{"formula": "tetragonal Au₄In₂SnBi₃Sb₂", "sg": "I4̄2m", "xc": "DFT (r2SCAN)", "electronic density of states near the Fermi level (within about 0.4 eV) [states/eV per atom]": 0.411, "maximum zone-centre vibrational frequency of the computational cell [cm^-1]": 137.9, "formation energy referenced to the P4̄m2 phases of Au₂InSn₂Sb and Au₂InBi₂Sb [meV per atom]": -4.054}
{"formula": "VMoSi4", "sg": "C2/m", "xc": "DFT (r2SCAN)", "electronic density of states near the Fermi level (within about 0.4 eV) [states/eV per atom]": 0.319}
{"formula": "monoclinic Sc₂Mn₂RuSn", "sg": "C2/m", "xc": "DFT (PBEsol)", "electronic density of states near the Fermi level (within about 0.4 eV) [states/eV per atom]": 1.073, "spin polarisation in the vicinity of the Fermi level [%]": -61.85, "maximum zone-centre vibrational frequency of the computational cell [cm^-1]": 269.2, "maximum local spin moment [Bohr magnetons]": 2.221, "formation energy referenced to the P3̄m1 phases of Sc₂Ru₃Sn and Sc₂Mn₃Sn [meV per atom]": -12.27}
{"formula": "Ga3BAsBi3", "sg": "Cm", "xc": "DFT (PBEsol)", "electronic density of states near the Fermi level (within about 0.4 eV) [states/eV per atom]": 0.095, "Hill shear modulus [GPa]": 29.77, "VRH Young's modulus [GPa]": 75.47, "maximum zone-centre vibrational frequency of the computational cell [cm^-1]": 538.1, "formation energy referenced to the I4̄2m phases of Ga₄AsBi₃ and B₄AsBi₃ [meV per atom]": 41.64, "isotropic Poisson ratio (VRH)": 0.268}
{"formula": "Ba2Cl5", "sg": "Ibam", "xc": "hybrid DFT (HSE06)", "electronic density of states near the Fermi level (within about 0.4 eV) [states/eV per atom]": 0.183}
{"formula": "cubic PtAlGe", "sg": "F4̄3m", "xc": "MS-PBEl", "remark": "doubtful", "electronic density of states near the Fermi level (within about 0.4 eV) [states/eV per atom]": 0.313}
{"formula": "monoclinic ordered Al₀.₂₅In₀.₇₅Te₂", "sg": "C2/m", "case": "using the AlIn₃Se₈ cell parameters", "xc": "DFT (LDA)", "electronic density of states near the Fermi level (within about 0.4 eV) [states/eV per atom]": 0.507}
{"formula": "trigonal SnGeSi₄", "sg": "P3m1", "case": "+1.6% [0001] uniaxial strain, lateral dimensions fixed", "xc": "PBEsol+SOC", "electronic density of states near the Fermi level (within about 0.4 eV) [states/eV per atom]": 0.112}
{"formula": "monoclinic TaAg", "sg": "C2/m", "xc": "WC", "electronic density of states near the Fermi level (within about 0.4 eV) [states/eV per atom]": 0.890}
{"formula": "Ti6MoW3Al2", "sg": "I4mm", "xc": "DFT (PBEsol)", "electronic density of states near the Fermi level (within about 0.4 eV) [states/eV per atom]": 0.994, "Hill shear modulus [GPa]": 62.42, "VRH Young's modulus [GPa]": 165.9, "maximum zone-centre vibrational frequency of the computational cell [cm^-1]": 339.9, "formation energy referenced to the P4/mmm phases of Ti₃Mo₂Al and Ti₃W₂Al [meV per atom]": 0.465, "isotropic Poisson ratio (VRH)": 0.329}
{"formula": "trigonal ordered In₂.₅Al₀.₅N₂As", "sg": "P3m1", "xc": "hybrid DFT (HSE06)", "electronic density of states near the Fermi level (within about 0.4 eV) [states/eV per atom]": 0.108}
{"formula": "monoclinic In₃GaNP₂As", "sg": "Pm", "xc": "optB88-vdW", "electronic density of states near the Fermi level (within about 0.4 eV) [states/eV per atom]": 0.047}
{"formula": "orthorhombic WNb₂Al₉", "sg": "Fmmm", "xc": "WC", "electronic density of states near the Fermi level (within about 0.4 eV) [states/eV per atom]": 0.345}
{"formula": "rhombohedral Ti₄Ru", "sg": "R3̄m", "xc": "HISS", "electronic density of states near the Fermi level (within about 0.4 eV) [states/eV per atom]": 0.456, "Hill shear modulus [GPa]": 93.69, "VRH Young's modulus [GPa]": 237.1, "C11 [GPa]": 288.0, "C12 [GPa]": 105.8, "C13 [GPa]": 90.19}
{"formula": "tetragonal WRu₂Ni", "sg": "P4/mmm", "xc": "DFT (PBEsol)", "electronic density of states near the Fermi level (within about 0.4 eV) [states/eV per atom]": 0.711}
{"formula": "monoclinic W₂OF₈", "sg": "C2/m", "xc": "DFT (LDA)", "electronic density of states near the Fermi level (within about 0.4 eV) [states/eV per atom]": 0.490}
{"formula": "PtSn", "sg": "P213", "xc": "DFT (PBEsol)", "electronic density of states near the Fermi level (within about 0.4 eV) [states/eV per atom]": 0.382}
{"formula": "tetragonal SrCa₂LaNi", "sg": "P4/mmm", "xc": "optB86b-vdW", "electronic density of states near the Fermi level (within about 0.4 eV) [states/eV per atom]": 0.910}
{"formula": "tetragonal SrRu₂Ge₂", "sg": "I4/mmm", "xc": "hybrid DFT (HSE06)", "electronic density of states near the Fermi level (within about 0.4 eV) [states/eV per atom]": 0.218}
{"formula": "orthorhombic Ta₂FeCoNi₄", "sg": "Cmmm", "xc": "PBEsol+SOC", "electronic density of states near the Fermi level (within about 0.4 eV) [states/eV per atom]": 0.867, "maximum local spin moment [Bohr magnetons]": 1.618, "maximum absolute m_orb over all atomic sites [Bohr magnetons]": 0.071}
{"formula": "monoclinic ordered Cu₅Sn₀.₅Ge₀.₅", "sg": "C2/m", "xc": "DFT (LDA)", "electronic density of states near the Fermi level (within about 0.4 eV) [states/eV per atom]": 0.275}
{"formula": "Zr4PbGe", "sg": "Imma", "xc": "HISS", "electronic density of states near the Fermi level (within about 0.4 eV) [states/eV per atom]": 0.579}
{"formula": "tetragonal InPdCu₂Sn₈", "sg": "I4/mmm", "xc": "DFT (PBEsol)", "electronic density of states near the Fermi level (within about 0.4 eV) [states/eV per atom]": 0.461, "C11 [GPa]": 82.07, "C12 [GPa]": 58.94, "C13 [GPa]": 56.51, "C33 [GPa]": 93.49, "C44 [GPa]": -1.96}
{"formula": "tetragonal Nb₃Cu₂", "sg": "I4/mmm", "xc": "hybrid DFT (HSE06)", "electronic density of states near the Fermi level (within about 0.4 eV) [states/eV per atom]": 0.440}